Computed values

GaN:Mg,Zr (8.33 and 8.33 cat%, respectively), layered hexagonal structure with the layers fixed flat, stress-free, Ga40Mg4Zr4N48 SQS supercell, one configuration
functional: r2SCAN+rVV10
remark: not checked against measurements
lattice constant a: 3.363 Å
lattice constant c: 4.662 Å

mono-Br-terminated Si(111), one Br per top-layer Si, etch step (*Si)3SiBr + Br2(g) → (*Si)2SiBr2 + *SiBr (Br2 breaking the Si-Si back bond), lateral cell area of 1.15 nm²
functional: rev-vdW-DF2//r2SCAN+rVV10
remark: not checked against measurements; an adsorbed atom ends beneath the surface
reaction energy (from the separated reactants to the product, at the best site found): 2.92 eV

a vacancy of S in free-standing monolayer MoSSe (Janus 2H)
functional: dielectric-dependent range-separated hybrid r2SCAN
remark: such values missed their lab check
transition level above valence band (+1/0): 0.28 eV
transition level below conduction band (+1/0): 2.31 eV
transition level relative to the vacuum level (+1/0): -6.05 eV
transition level above valence band (0/-1): 1.97 eV
transition level below conduction band (0/-1): 0.62 eV
transition level relative to the vacuum level (0/-1): -4.37 eV

aqueous oxidation of the Si-Si bond of Si(OSiH3)2(SiH3)-SiH3 (a cluster model of silicon under its native oxide) by HO2⁻, reactants plus 3 explicit H2O, etchant conc. 1 M, multistep oxidative route
functional: PBE0-D3(BJ)/SMD//B3LYP-D4
remark: this method missed its lab check; rough, as its top isn't a saddle
Gibbs energy barrier at 25 °C (largest rise from the reactants or any minimum reached first): 29.2 kJ/mol
log10 of the Eyring rate per bond in s⁻¹ (25 °C, 1 mol/L of etchant): 7.7

polar orthorhombic (Pca21) Hf0.5Zr0.5O2 with Y on 6.25% of the cation sites and compensating vacancies on 1.56% of the O sites, (111) film at +1% biaxial strain, one quasi-random Hf15Zr15Y2O63 cell, single domain, axis 1 the long one and 3 along the polarization as counted from fluorite
functional: LDA
remark: not checked against measurements
elastic constant C11: 371 GPa
elastic constant C22: 385 GPa
elastic constant C33: 378 GPa
elastic constant C23: 129 GPa
elastic constant C13: 120 GPa
elastic constant C12: 150 GPa

HfN (hafnium mononitride) (#225), randomly placed Al atoms on Hf sites, 12.0 defects per 100 lattice sites, i.e. 24% of the Hf sublattice, static lattice, directionally averaged
functional: LDA + Kubo-Greenwood on PBEsol geometries
remark: not checked against measurements
residual resistivity: 71.1 μΩ cm
residual resistivity per defect concentration: 5.9 μΩ cm per % of sites

hcp Ru(0001) / 4 atomic planes of hcp Ti(0001) / fcc Rh(111) junction, bottom layer first, near-coincidence cell with 16, 13 and 16 surface unit cells, strain no more than 1.2%, twist angles between neighbouring crystals' close-packed directions θ_1 = 14°, θ_2 = 14°
functional: PBEsol
remark: the same calculation in r2SCAN missed its lab check; an idealized interface
work of adhesion (between the lower Ru and the Ti): 5.29 J/m²
work of adhesion (between the Ti and the upper Rh): 5.71 J/m²

C2H3 + CH3 dissociation channel of the isolated C3H6 molecule, parent molecule: propene
functional: CCSD(T)//ωB97X-D3(BJ)
remark: not checked against measurements
bond dissociation energy at 0 K: 4.27 eV